{"compound": "HgCd7S7Se", "space_group": "R3m", "system": "uniaxial [0001] strain of +2%, laterally clamped", "method": "r2SCAN", "computed E_g^dir [eV]": 0.524}
{"compound": "CaAgAs", "space_group": "P-6m2", "method": "MS-PBEl", "density of states within about 0.2 eV of the Fermi energy [states/eV per atom]": 0.218, "⟨v_F⟩ [10⁵ m/s]": 4.331, "energy relative to the P63mc phase [meV atom⁻¹]": 55.75}
{"compound": "In2SiSTe2", "space_group": "P3m1", "method": "HSE06", "mean atomic volume [Å^3/atom]": 26.9}
{"compound": "Cd2Zn2Se3Te", "space_group": "C2", "system": "-1% biaxial strain in the (001) plane", "method": "HSE06", "mean atomic volume [Å^3/atom]": 27.0}
{"compound": "Cd4MgSe2Te3", "space_group": "R3m", "method": "HSE06", "computed band gap [eV]": 1.20}
{"compound": "strontium zirconium oxide SrZrO3", "space_group": "Cmcm", "method": "r2SCAN", "lattice parameter a [Å]": 8.184, "unit-cell edge length b [Å]": 8.277, "unit cell dimension c [Å]": 8.247, "density [g cm⁻³]": 5.395, "mean nearest-neighbour (NN) spacing [Å]": 2.197, "shortest bond length from Zr to its first coordination sphere [Å]": 2.095, "experiment": "SrZrO3 (orthorhombic-I perovskite, Pnma): density = 5.46 g/cm³ (298 K, theoretical density)"}
{"compound": "TaPd7", "space_group": "C2/m", "method": "PBEsol", "E_f [eV per atom]": -0.33}
{"compound": "ordered Hf0.25Zr0.75O2", "space_group": "P1", "system": "+0.75% (001) biaxial strain", "method": "r2SCAN", "remark": "doubtful", "electron effective mass [m_e]": 1.93}
{"compound": "intermetallic Mg4CoCu3", "space_group": "P4/mmm", "method": "HSE06", "E_f [eV per atom]": -0.09}
{"compound": "ScTaRuIn", "space_group": "P4mm", "method": "PET-MAD-S 1.6 (machine-learned potential)", "mean atomic volume [Å^3/atom]": 18.8}
{"compound": "bismuth ruthenium iron oxide Bi3RuFe2O9", "space_group": "P-3m1", "method": "SevenNet-l3i5 (machine-learned potential)", "mean atomic volume [Å^3/atom]": 12.8}
{"compound": "C2N2Te3", "space_group": "Pnma", "method": "LDA", "remark": "without LO-TO splitting", "ω_max(Γ) [cm^-1]": 2117}